Simulation summary

With DFT-PBEsol, we obtain for the (010) facet of NiCu2 [Immm] (thickness t = 10.6 Å) a surface energy of 2.18 J/m². Calculations on Hf2ZrTi3NiAl2 [Pm] with DFT-PBEsol yield a mean distance from Hf to its 2 nearest neighbours of 2.698 Å and a mean distance from Zr to its 2 nearest neighbours of 2.562 Å.